Computed values

1. Si(100)-(2×1):H surface (one H per dimer atom) after substitution of F for H at 1.7 sites/nm², recoil ejection of SiF from the surface, one run with SiF recoiling as a unit at an initial 8.683 eV along the outward normal, bound to the surface by 3 Si–Si bonds, its Si starting 1.51 Å below the uppermost atom, 1.18 nm² supercell at 0 K: r²SCAN molecular dynamics maximum slab-atom displacement d_max as the SiF clears the surface 1.07 Å
2. Si₀.₅Ge₀.₅(100)-(2×1):Cl surface with one Cl bonded to each dimer atom, recoil ejection of GeCl from the surface, kick along the outward normal to the group GeCl as a whole, which has 1 Ge-Ge and 2 Ge-Si bonds to the surface and whose Ge lies 2.07 Å below the highest atom, 1.22 nm² cell at 0 K, one trajectory after a recoil of 7.664 eV: r²SCAN molecular dynamics maximum slab-atom displacement d_max as the GeCl clears the surface 1.21 Å
3. a-SiO₂ surface model carrying 1.4 free OH per square nanometre, recoil ejection of OH from the surface, 8.042 eV center-of-mass recoil of OH along the outward normal, with its O atom 0.11 Å below the highest atom and 1 O-Si bond to the substrate, cell area 1.45 nm², T = 0 K, one trajectory: r²SCAN molecular dynamics (remark: a learned potential made the glass) maximum slab-atom displacement d_max as the OH clears the surface 1.04 Å
4. rearranged form of amorphous Si3N4 with F and NH, recoil ejection of NH from the surface, kick along the outward normal to the group NH as a whole, which has 2 N-Si bonds to the surface and whose N lies 0.68 Å below the highest atom, 1.16 nm² cell at 0 K, one trajectory after a recoil of 8.585 eV: r²SCAN molecular dynamics (remark: a learned potential made the glass) maximum slab-atom displacement d_max as the NH clears the surface 0.46 Å
5. hydroxylated monoclinic HfO2(-111), with 2.3 terminal OH and 2.3 bridging OH per nm², recoil ejection of OH from the surface, kick along the outward normal to the group OH as a whole, which has 1 O-Hf bond to the surface and whose O lies 0.57 Å below the highest atom, 1.31 nm² cell at 0 K, one trajectory after a recoil of 6.542 eV: r²SCAN molecular dynamics maximum slab-atom displacement d_max as the OH clears the surface 0.51 Å